DFT results

When Fe at the Hf position in m-HfO<sub>2</sub> (net spin 5 μB at charge -1 and 4 μB at charge -2) is calculated with HSE06 (remark: the host also self-traps holes; such values missed their lab check), the PL FWHM (0 K, hole capture, initial charge -2) is 0.55 eV.